Calculated properties

| Formula | Space group | Case | Method | Average electron effective mass [mₑ] |
|---|---|---|---|---|
| IrTe6Br3 | R-3c | +1.5% uniaxial strain along [0001] | rev-vdW-DF2 | 0.30 |